orthorhombic Fr4RbBr5 [Immm, No. 71], (010) surface plane, 3.6 Å thick film | sX-LDA | calculated energy band gap 4.58 eV
Ba4SrCaN2Bi2 [Cmmm] | DFT (PBEsol) | calculated energy band gap 0.00 eV
rhombohedral BaSrSeTe [R3m, No. 160], (11-20) surface plane, 7.0 Å thick film | HSE06 hybrid DFT | calculated energy band gap 1.86 eV
monoclinic Pt2Pd2Ni5 [C2/m, No. 12], (100) surface plane, 10.4 Å thick film | HISS | calculated energy band gap 0.00 eV
hexagonal Hf2AlB6 [P6/mmm, No. 191], (10-10) surface plane, 13.9 Å thick film | mBEEF | calculated energy band gap 0.00 eV
HfPdCu [I4mm] | BEEF-vdW | calculated energy band gap 0.00 eV
hexagonal NiCu3 [P-6m2, No. 187], (11-20) surface plane, 6.2 Å thick film | HSE06 hybrid DFT | calculated energy band gap 0.00 eV [experimental value: bulk Cu0.75Ni0.25 (alloy, Fm-3m): band gap 0 eV (metallic, no gap)]
orthorhombic Ta2Nb3Pt [Cmmm, No. 65] | DFT (PBEsol) | calculated energy band gap 0.00 eV
trigonal V2Ru [P-3m1, No. 164], (11-20) surface plane, 10.3 Å thick film | DFT (PBEsol) | calculated energy band gap 0.00 eV
tetragonal MnFe2F8 [I-42m, No. 121], (110) surface plane, 10.0 Å thick film | WC (remark: not the ground state; doubtful: the gap is so narrow that the bands may be crossed or inverted) | calculated energy band gap 0.02 eV
SrAuBi [P63mc] | DFT-LDA | calculated energy band gap 0.00 eV
tetragonal SrAgAlGa5 [P4mm, No. 99] | DFT (PBEsol) | calculated energy band gap 0.00 eV
tetragonal NbWMo [I4mm, No. 107], (100) surface plane, 11.1 Å thick film | r2SCAN meta-GGA | calculated energy band gap 0.00 eV
trigonal Nb4RuRhAl6 [P-3m1, No. 164] | r2SCAN meta-GGA | calculated energy band gap 0.00 eV
monoclinic Cd8S6TeSe [Pm, No. 6] | PBE0 | calculated energy band gap 1.68 eV
monoclinic sodium azide | HSE06 hybrid DFT | calculated energy band gap 5.33 eV